DFT results

compound; space group; theory; ΔE_f [eV/atom]
CsBePO4 (caesium beryllium phosphate); Pnma; DFT (r2SCAN); -2.7